{"formula": "hexagonal BiPb", "sg": "P-6m2, hexagonal", "xc": "WC", "density of states within about 0.2 eV of the Fermi level [states/eV per atom]": 0.588, "mean Fermi velocity [10⁵ m/s]": 10.91}
{"formula": "hexagonal GaBNP", "sg": "P-6m2, hexagonal", "case": "-2.4% isotropic strain within the (0001) plane", "xc": "PBE+D4", "energy relative to the unstrained cell [meV/atom]": 32.92, "mean in-plane stress, positive in tension [GPa]": -16.13}
{"formula": "WMoO6", "case": "sheet", "xc": "DFT (PBE)", "electron effective mass [m_e]": 0.54}
{"formula": "orthorhombic ordered Sc0.5Al0.5N", "sg": "Pna2_1, orthorhombic", "case": "-1.5% isotropic strain within the (100) plane", "xc": "DFT (PBEsol)", "static dielectric constant": 14.1}
{"formula": "HfZrMoN3", "sg": "P3m1", "xc": "DFT-LDA", "formation energy [eV/atom]": -1.57}
{"formula": "trigonal InGa2P3", "sg": "P3m1, trigonal", "case": "-0.75% isotropic strain within the (0001) plane", "xc": "GW (G0W0 from PBE)", "calculated band gap [eV]": 1.71}
{"formula": "tetragonal Sn4PbS5", "sg": "I4/mmm, tetragonal", "xc": "DFT (PBE)", "volume [Å³/atom]": 25.9}
{"formula": "Zn7S6Se", "sg": "Imm2", "xc": "LAK", "hole mass (harmonic mean over directions) [m_e]": 0.506}
{"formula": "hexagonal CrNb2N3", "sg": "P-6m2, hexagonal", "xc": "SevenNet-l3i5 (machine-learned potential)", "lowest optical phonon at the zone centre (negative if imaginary) [cm⁻¹]": -82.46}
{"formula": "GeSb2Te4", "case": "sheet", "xc": "HSE06@PBE", "calculated smallest direct gap [eV]": 0.940}
{"formula": "trigonal Sn3S5Se", "sg": "P3m1, trigonal", "case": "+1% strain applied along the [11-20] axis", "xc": "PBE0@PBE", "calculated smallest direct gap [eV]": 2.562}
{"formula": "orthorhombic NbCsO3", "sg": "Amm2, orthorhombic", "xc": "AM05", "remark": "doubtful: it includes the strain energy of another functional's geometry", "formation energy [eV/atom]": -2.36}
{"formula": "Ta4NbN5", "sg": "Amm2", "case": "-2% biaxial strain in the (001) plane", "xc": "DFT (PBE)", "volume [Å³/atom]": 10.6}
{"formula": "Sr2MgIrO6", "sg": "Fm-3m", "case": "-2.4% biaxial strain in the (001) plane", "xc": "DFT (PBE)", "remark": "not the ground state", "volume [Å³/atom]": 12.2}
{"formula": "BaMoS4", "sg": "I41/a", "case": "-3% uniaxial strain along [001], other dimensions held", "xc": "TPSS", "calculated band gap [eV]": 1.18}
{"formula": "trigonal SnMoSi", "sg": "P3_212, trigonal", "xc": "DFT (PBEsol)", "volume [Å³/atom]": 16.2}